Task: estimate the r2SCAN+rVV10 result for K4Ce3TiS8 (No. 166).
Answer: electron mass m* in the basal (ab) plane 2.4 m0 and me*[001] 2.5 m0

Task: estimate the DFT (r2SCAN) result for RbSrPO4 (No. 11).
Answer: electron m* at 11° relative to [101] 0.47 m0, electron m* (∥ b) 0.50 m0 and electron m* at 4° relative to [10−1] 0.51 m0